Simulation summary

According to r2SCAN, KMn4AsS3 (#107) has an energy of formation of -0.9 eV per atom.
According to PBEsol, harmonic, Mn7ThO12 (#204) has a lowest optical phonon at Γ (negative if imaginary) by PBEsol of 86 cm⁻¹, a highest phonon at Γ without the LO shift by PBEsol of 555 cm⁻¹, a lowest phonon among the waves that double the cell (negative if imaginary) by PBEsol of 55 cm⁻¹, a most imaginary phonon (negative, or 0 if there is none) by PBEsol of 0 cm⁻¹, a top of the phonon spectrum by PBEsol of 555 cm⁻¹ and a mean phonon frequency by PBEsol of 324 cm⁻¹.
At the r2SCAN+D4 level, LiTeF5 (#85) shows a volume of 14 Å³ per atom.
Experiment gives FeCl2 (hexagonal, R-3m) an ordered moment of 4.4 μB (for Fe, neutron diffraction). Experiment gives FeCl2 (phase not stated) a saturation magnetisation of 0.758 T (single crystal, along c, 1.3 K, field-induced saturation of a metamagnet). According to r2SCAN+rVV10, FeCl2 (P63/mmc) has a largest atomic moment of 3.55 μB, a magnetisation of 0.00 T and a lead of parallel spins over the best other order of -2 meV per magnetic atom.
At the HSE06 level, CsLaTe2Cl (#164) shows a computed band gap of 1.6 eV.
As measured, SrCrO3 (tetragonal perovskite, P4/mmm) has an ordered moment of 0.8 μB (for Cr, minority tetragonal phase). According to PBEsol, cubic perovskite SrCrO3 has a largest atomic moment of 1.32 μB, a magnetisation of 0.00 T, a size of the spin polarisation at Fermi level of 0.0 % and a lead of parallel spins over the best other order of -170 meV per magnetic atom.
At the r2SCAN+rVV10 level, RbAu4InS4 (#22) shows a net moment of 0.0 μB per atom.
According to r2SCAN+rVV10, Ruddlesden–Popper Ba3Zr2O7 has a net moment of 0.0 μB per atom.
According to PBE, Heusler LuCu2In (#225) has a net moment of 0.0 μB per atom.
According to r2SCAN, Zr5Sb3 (#193) has an energy of formation of -0.8 eV per atom.
At the DD-RSH-CAM with spin-orbit coupling level, Ca2CuZn2As3 (#194) shows a computed band gap of 0.8 eV.
According to r2SCAN, Na3Zr2Sn2N5 (#156) has an energy of formation of -0.9 eV per atom.